{"formula": "underdense amorphous InGaZnO4 of density 4.75 g/cm³", "case": "O atom (bonded to 1 Ga and 2 Zn at 1.80 to 1.97 Å), defect-free, quenched sample 4", "xc": "LAK on r2SCAN geometries", "remark": "such values missed their lab check; a learned potential made the glass", "quadrupole coupling C_Q of ¹⁷O [MHz]": 4.39}